{"formula": "amorphous InGaZnO4", "case": "O atom (bonded to 1 Ga and 2 Zn; 3.16 Å from the defect) at an O vacancy (charge +2; the missing O was bonded to 1 In, 1 Ga and 1 Zn; nearest metals In at 1.7 Å, Zn at 2.1 Å, Zn at 3.0 Å, Ga at 3.1 Å and Ga at 3.4 Å)", "xc": "r2SCAN", "remark": "such values missed their lab check; a learned potential made the glass; includes a lasting rearrangement of the glass", "C_Q(¹⁷O) [MHz]": 4.87, "asymmetry parameter η of the electric field gradient tensor": 0.35}